Calculated properties

Task: estimate the harmonic transition-state theory on r2SCAN+rVV10//rev-vdW-DF2 result for the reaction CFO* → CO* + F* on Ir(211) (remark: the same calculation in rev-vdW-DF2 missed its lab check on barriers; the saddle is mainly another motion than the bond's breaking).
Answer: decadic logarithm of the forward rate coefficient in s⁻¹ at 200 °C 6.9, decadic logarithm of the forward rate coefficient in s⁻¹ at 300 °C 8.0, decadic logarithm of the forward rate coefficient in s⁻¹ at 400 °C 8.8 and log10 of the backward rate constant in site⁻¹ s⁻¹ at 300 °C and unit coverages -3.2

Task: estimate the PBEsol result for purple gold (Fm-3m, #225) (C1 (fluorite) structure, fully relaxed tensile deformation in the [110] direction) (remark: the same calculation in r2SCAN missed its lab check).
Answer: tensile σ_ideal (first true-stress peak) 15.2 GPa

Task: estimate the r²SCAN result for a freestanding 2.9-nm-thick (100)-oriented thin film of copper dialuminide (I4/mcm, #140) (atomic layers: 29, termination: Al on both faces, as-cut spacing to next Al layer: 1.09 Å).
Answer: relaxed d_1,2 (top layer = 1) 0.852 Å, relaxed d_2,3 (top layer = 1) 1.196 Å and relaxed d_3,4 (top layer = 1) 0.814 Å

Task: estimate the PBEsol ΔSCF on r2SCAN+rVV10 geometries result for an N atom (in C6H18N3Si; bonded to 2 C and Si) of reacted SiH(NMe2)3 (split into C6H18N3Si (on Rh) and H (on Rh)) on bare Rh(111) surface (surface concentration Γ = 1.01 nm⁻²) (remark: its lab check passed, but had no case like this; other products may be lower; the hole is probably overscreened in this small cell).
Answer: binding energy of the N 1s photoemission line (zero at the Fermi level, calibrated using one measured line) 398.45 eV

Task: estimate the RPBE//rev-vdW-DF2 result for the reaction 3 Rh(Me-amd)(CO)2(g) + 4 SiH4(g) → Rh3Si4(s) + 9/4 HMe-amd(g) + 3/4 CH3NCCH2(g) + 3/4 HCN(g) + 6 CO(g) + 8 H2(g) (HMe-amd: N,N'-dimethylacetamidine, Me-amd: N,N'-dimethylacetamidinate) (remark: this method missed its lab check, putting depositions too far uphill).
Answer: ΔE_elec of reaction 0.44 eV, reaction free energy at 200 °C with each gas at 1 bar -6.62 eV, reaction free energy at 300 °C with each gas at 1 bar -7.95 eV and reaction free energy at 400 °C with each gas at 1 bar -9.28 eV

Q: What does rev-vdW-DF2//r2SCAN+rVV10 give for the reaction O-H* + Hf(MeCp)2Me(OMe) → O-Hf(MeCp)2Me* + MeOH (Hf(MeCp)2Me(OMe) = methoxo(methyl)bis(methylcyclopentadienyl)hafnium) at a full inhibitor layer of bis(dimethylamino)dimethylsilane (bound by SiMe2(NMe2)2 + H* → SiC4H12N* + C2H7N; 2.1 per nm²) on amorphous SiO2 with 4.1 OH per nm² (1.45 nm² cell) (remark: not checked against measurements; one patch of a glass that a learned potential made; the slab has a lower form)?
A: The transition-state energy relative to the separated reactants is 0.78 eV, the activation barrier relative to the adsorbed state is 1.66 eV, the inhibitor-induced shift in transition-state energy (inhibited minus uninhibited surface, each at its best site) is 1.51 eV, the ΔE, separated reactants → adsorbed products is 0.80 eV and the reaction energy from the separated reactants to the separated products is 1.02 eV.

Q: What does PBEsol give for interstitial H at the 1/2⟨111⟩ screw dislocation in Mo (Im-3m) (Burgers vector 1/2⟨111⟩, line along ⟨111⟩, one defect per 8.1 Å of line)?
A: The shortest bond length of H at the dislocation core is 1.94 Å, the Loewdin partial charge of the hydrogen atom at the dislocation core is -0.13 e, the lowest-energy site to core center distance is 2.1 Å and the percentage excess in Voronoi volume at its preferred site in the pristine core is 2.4 %.

Q: What does HISS give for N_O in amorphous In-Ga-Zn-O (In:Ga:Zn = 1:2:1) (at an O site with original Ga–O bond lengths of 1.82, 1.85 and 2.09 Å, EF at the CBM, referenced to ½N2 and ½O2) (remark: a learned potential made the glass; not checked against measurements, and a related check on crystals missed; one site in one model)?
A: The formation energy in charge state -1 is 3.29 eV.